{"compound": "TiSnPt₂S₇Te", "space_group": "Cm, no. 8", "method": "r2SCAN", "mass per unit volume [g/cm³]": 5.723, "⟨dNN⟩ [angstrom]": 2.419, "cell length a [angstrom]": 11.72, "cell length b [angstrom]": 7.331, "lattice constant c [angstrom]": 7.200, "conventional unit cell angle β [degrees]": 121.5}
{"compound": "V₃CN₂", "space_group": "Immm, no. 71", "method": "r2SCAN", "mass per unit volume [g/cm³]": 6.112, "⟨dNN⟩ [angstrom]": 2.025, "cell length a [angstrom]": 2.908, "cell length b [angstrom]": 4.093, "lattice constant c [angstrom]": 8.803, "average distance from the V site to its 6 nearest neighbors [angstrom]": 2.060}